Simulation summary

According to PBE0-D3(BJ), the gas-phase reaction ZnMe(NMe2) → Zn(NMe2) + Me has a Zn-C bond length to the leaving ligand in the reactant of 1.910 Å, a total bond order to the leaving ligand (Wiberg-Mayer analysis) of 0.64, a relaxed stretching force constant of the bond being broken of 242 N/m, a Q_Bader(L), L = leaving ligand, reactant geometry of -0.36 e and an unrelaxed electronic dissociation energy of 359 kJ/mol.
According to PBE0-D3(BJ), the gas-phase reaction ZnCpMe → ZnCp + Me has a Zn-C bond length to the leaving ligand in the reactant of 1.927 Å, a total bond order to the leaving ligand (Wiberg-Mayer analysis) of 0.75, a relaxed stretching force constant of the bond being broken of 231 N/m, a Q_Bader(L), L = leaving ligand, reactant geometry of -0.35 e and an unrelaxed electronic dissociation energy of 340 kJ/mol.
At the PBE0-D3(BJ) level, the gas-phase reaction ZnH(iBu) → ZnH + iBu shows a Zn-C bond length to the leaving ligand in the reactant of 1.944 Å, a total bond order to the leaving ligand (Wiberg-Mayer analysis) of 0.50, a relaxed stretching force constant of the bond being broken of 214 N/m, a Q_Bader(L), L = leaving ligand, reactant geometry of -0.39 e and an unrelaxed electronic dissociation energy of 329 kJ/mol.
According to PBE0-D3(BJ), the gas-phase reaction ZnMe → Zn + Me has a Zn-C bond length to the leaving ligand in the reactant of 2.005 Å, a total bond order to the leaving ligand (Wiberg-Mayer analysis) of 0.64, a relaxed stretching force constant of the bond being broken of 138 N/m, a Q_Bader(L), L = leaving ligand, reactant geometry of -0.32 e and an unrelaxed electronic dissociation energy of 107 kJ/mol.